{"formula": "amorphous InGaZnO4", "case": "O atom (bonded to 1 In, 2 Ga and 1 Zn; to 2 Ga and 1 Zn without the defect; 3.10 Å from the defect) at an O vacancy with one H 2.3 Å away (charge -1; as H on metal; the missing O was bonded to 1 In and 2 Ga; the metals nearest to the vacant site are Ga at 1.5 Å, Zn at 1.6 Å, Zn at 2.3 Å, Ga at 2.5 Å and Ga at 3.0 Å)", "xc": "HSE06 on r2SCAN geometries", "remark": "such values missed their lab check; a learned potential made the glass; metals trap two of the electrons, and in HSE06 such forms are almost never as stable as charge +1", "C_Q(¹⁷O) [MHz]": 3.43}